When tetragonal HgBeO2 in I-42d is calculated with r2SCAN, the calculated band gap is 0.49 eV.